First-principles data

## SrLaFeMoO6 in P2_1
r²SCAN+U results
formation energy: -2.73 eV atom⁻¹